First-principles data

| Compound | Space group | Case | Theory | Calculated smallest valence-to-conduction band gap at the same k-point [eV] |
|---|---|---|---|---|
| Li2SnO3 (lithium metastannate) | Cmmm | -1.2% uniaxial strain along [100] | PBEsol | 2.727 |
| MoN2 (molybdenum dinitride) | Fd-3m | - | sX-LDA | 0.488 |